PW91 predicts that Hf3TiAlSi3 (space group Pm) has a calculated band gap Eg of 0.00 eV.